glassy SiO2, one CO molecule, at the transition state in the bottleneck of one simulation cell, within a ring of 7 Si and 7 O, centered 2.09 Å from the nearest atom of the unperturbed glass, shortest contact C···O 2.57 Å by r2SCAN+rVV10 (remark: a learned potential made the glass) → harmonic wavenumber of the guest with the glass held still (highest mode) 2140 cm-1, harmonic wavenumber of the guest with the glass held still (2nd highest mode) 270 cm-1, harmonic wavenumber of the guest with the glass held still (3rd highest mode) 240 cm-1, harmonic wavenumber of the guest with the glass held still (4th highest mode) 180 cm-1, harmonic wavenumber of the guest with the glass held still (5th highest mode) 180 cm-1